Formula; Symmetry; Case; Method; Remark; Result
As₄P₃I₃; Cm; -; PET-OMat-S+D3(BJ) (machine-learned potential); -; volume per atom 25 Å^3/atom
ZnHgSSe; R3m; (112̄0) slab, 6.2 Å thick film; DFT (PBE); -; E_vac − E_VBM 5.7 eV
In₂CS; P3m1; (112̄0) slab, 7.6 Å thick film; DFT (PBE); -; γ_surf 0.7 J/m2
GaTlTeSe; Ima2; -; PW91; doubtful: the gap is so narrow that the bands may be inverted; effective mass of electrons 0.37 mₑ
Mo5As4; I4/m; neutral As vacancy, 27-atom cell; r2SCAN meta-GGA; -; N(E) within ~0.4 eV of EF 0.531 states/eV per atom
SnGeSeTe; Pmc2₁; sheet, 1 ML; DFT-LDA; doubtful; conduction band minimum below the vacuum level 3.8 eV
MoWS₂Te₂; P6̄m2; -; HSEsol; -; calculated energy of the lowest unoccupied state relative to the highest occupied state 0.135 eV
ZnGeCl6; C2; sheet, 2 layers; rev-vdW-DF2; -; calculated electronic band gap 2.3 eV
1T-PtSSe; -; sheet, 3-layer slab; rev-vdW-DF2; doubtful; N(E) within ~0.2 eV of EF 0.160 states/eV per atom
S-phase Al₂CuMg; -; -; WC; -; N(E) within ~0.4 eV of EF 0.271 states/eV per atom
SnAsSe₃; -; Ga_Sn in a sheet, 1 out of 6; DFT (PBEsol); -; energy of substitution 0.5 eV
PtNiGeSi; Pm; Zn substituting for Pt (next to 2 Ge, 2 Ni, 2 Pt and 4 Si), 1 in 8; DFT (PBE); -; N(E) within ~0.4 eV of EF 0.357 states/eV per atom
Pt₄NaKSe₃S₃; Cm; -; DFT (PBE); doubtful; effective mass of electrons 0.40 mₑ
silver chromium disulfide; R3m; v_Ag×, 28-atom simulation cell, -2% equibiaxial strain parallel to (0001); DFT (PBEsol); -; "net μ_spin per cell 20 μ_B; max. atomic spin moment ms 2.509 μ_B"
GeSc2Se2Te2; Imm2; (100) surface, 8.5 Å film; PW91; doubtful: it includes the strain energy of another functional's geometry; γ_surf 0.2 J/m2
tetraindium tritelluride; R3̄m; -; DFT (PBEsol); doubtful; N(E) within ~0.4 eV of EF 0.439 states/eV per atom